{"formula": "TiCo2Al2", "sg": "I4mm", "case": "(110) surface, 4.0 Å film", "xc": "revPBE", "remark": "doubtful: it includes the strain energy of another functional's geometry", "γ_surf [J/m2]": 1.92}
{"formula": "(010) AlRu₃ surface", "sg": "Immm, no. 71", "case": "6.5 Å film", "xc": "optB88-vdW", "remark": "doubtful: it includes the strain energy of another functional's geometry", "γ_surf [J/m2]": 2.19}
{"formula": "W6C5", "sg": "C2/m", "case": "(110) surface, 13.1 Å film", "xc": "LDA", "remark": "doubtful: it includes the strain energy of another functional's geometry", "γ_surf [J/m2]": 2.47}
{"formula": "(100) AlCuNi surface", "sg": "I4mm, no. 107", "case": "5.8 Å film", "xc": "GGA-PBEsol", "γ_surf [J/m2]": 2.13}